When orthorhombic GdTi2O5 (Pbam, no. 55) is calculated with r2SCAN+U shifted to the HSE06 gap, the calculated onset above band gap is 0.27 eV, the onset of direct absorption at 10 per μm is 2.17 eV, the direct absorption at 589 nm is 9.6 per μm and the efficiency of an ideal solar cell 0.5 μm thick by direct absorption is 22.0 %.

When orthorhombic CsRbCuAs (Ama2, no. 40) is calculated with r2SCAN+rVV10, the electron mass (along b) is 0.44 m_e, the electron mass (along a) is 0.50 m_e and the electron mass (along c) is 0.59 m_e.

We ran r2SCAN meta-GGA on orthorhombic ZrFeGa (Imma, no. 74) and found that its interband ε2 (0.5 eV) is 50, its interband ε2 (0.75 eV) is 45, its interband ε2 (1 eV) is 35, its interband ε2 (1.25 eV) is 28, its interband ε2 (1.5 eV) is 25 and its interband ε2 (2 eV) is 20.

We ran r2SCAN+rVV10 on CaMgBi2 (P4/nmm) (remark: metallic, and in good metals electrons carry most of the heat) and found that its bulk over shear modulus is 1.55, its longitudinal sound speed is 3.19 km/s, its transverse sound speed is 1.88 km/s, its mean sound speed is 2.08 km/s, its Debye temperature is 201 K and its minimum lattice thermal conductivity is 0.41 W/(m K).

When BaRhIrSi2 (I-4m2) is calculated with r2SCAN meta-GGA, the reflectance (450 nm) is 41 %, the reflectance (550 nm) is 41 %, the reflectance (633 nm) is 51 % and the reflectance (650 nm) is 53 %.

When orthorhombic Eu3Rh8B6 (Fmmm, no. 69) is calculated with r2SCAN meta-GGA, the mean Bader basin volume (Eu) is 17.3 Å³, the mean Bader basin volume (Rh) is 16.4 Å³ and the mean Bader basin volume (B) is 8.4 Å³.

When tetragonal La2NiGa7 (P-4m2, no. 115) is calculated with r2SCAN meta-GGA, the unscreened plasma energy of free electrons is 3.35 eV, the least unscreened plasma energy over polarisations is 2.35 eV, the lowest plasmon is 13.75 eV, the plasmonic quality −ε1/ε2 at 633 nm is 0.23, the sunlight absorbed by an opaque piece is 38 % and the daylight through a 10 nm film is 19 %.

We ran r2SCAN meta-GGA on monoclinic InAl2CrS6 (C2/c, no. 15) and found that its site moments (Cr) is 2.78 μB.

When tetragonal LaPdAlGe2 (I-4m2, no. 119) is calculated with r2SCAN meta-GGA, the plasma frequency is 3.66 eV, the rms Fermi velocity is 3.97 ×10⁵ m/s, the resistivity times mean free path is 16.5 ×10⁻¹⁶ Ω m², the lowest plasma frequency is 2.92 eV, the highest plasma frequency is 4.80 eV and the resistivity times mean free path along best axis is 9.54 ×10⁻¹⁶ Ω m².

When monoclinic LiBa2ReN4 (P21/m, no. 11) is calculated with r2SCAN meta-GGA, the shear modulus is 31.2 GPa, the Young's modulus is 80.7 GPa, the Poisson ratio is 0.30, the density is 6.29 g/cm³, the hydrostatic bulk modulus is 63.0 GPa and the universal anisotropy index is 0.98.

When cubic Ti7VN8 (Fm-3m, no. 225) is calculated with r2SCAN meta-GGA, the absorption of a small sphere in water (400 to 700 nm) is 40 μm²/μm³ and the absorption of a small sphere in water (700 to 1350 nm) is 3.4 μm²/μm³.

We ran r2SCAN+U on trigonal AgNiFeF6 (P-31c, no. 163) and found that its field gradient Vzz (Fe) is 1.92 ×10²¹ V/m², its field gradient's asymmetry (Fe) is 0.00, its field gradient Vzz (F) is -7.00 ×10²¹ V/m² and its field gradient's asymmetry (F) is 0.42.